First-principles data

Cu₁₃Ge₂ (P1̄), point defect Sᵢ by DFT-r2SCAN (remark: with the framework broken) → binding energy of an extra sulfur atom to the host lattice -1.75 eV
Ca4Ag3In (R-3m) by DFT (LDA) → magnetic moment per atom 0.00 Bohr magnetons per atom
Ti₅Sr₅O₁₃ (P1̄) by DFT-r2SCAN → largest site-resolved magnetic moment 0.38 μB, net magnetization 0.16 T, magnitude of the spin polarisation of the Fermi-level density of states 97 %, magnetic energy difference ΔE = E_other − EFM (lowest-energy other order) 16 meV per magnetic atom
AuCs₄Cl (P2/m) by r2SCAN+rVV10 → atomic volume 64.4 Å3/atom
Cu₃₂C (Pm3̄m), treated as non-magnetic by DFT-r2SCAN → atomic volume 11.4 Å3/atom
Sc2Sn3O9 (P63/mcm) by DFT-r2SCAN → shear modulus of elasticity 44 GPa, Young's modulus 119 GPa
Ni₃MnSc₂ (R3̄m) by DFT-r2SCAN → formation energy -0.43 eV atom⁻¹
MnPdTe4 (C2/m) by DFT-r2SCAN → shear modulus of elasticity 16 GPa, Young's modulus 42 GPa
Cu₃IrLa₂ (Fmmm), point defect V_La⁰ by DFT-r2SCAN → M_tot(with vacancy) − M_tot(pristine) 0.00 μB
BaMgSe₂O₆(121̄) surface (P2₁/c) by r2SCAN+rVV10 → surface energy 0.66 J m⁻²
In₂ZnCu₂S₅ (I4̄2d) by r2SCAN+rVV10 → shear modulus of elasticity 28 GPa, Young's modulus 75 GPa
BiNi₂Ho₅(001) surface (I4/mcm) by RPBE → carbon adsorption energy calculated with the RPBE functional 1.41 eV